Computed values

orthorhombic SnAlF5 in Imma, no. 74 by r2SCAN+rVV10 -> peak separation of the ¹¹⁹Sn quadrupole doublet 3.63 mm/s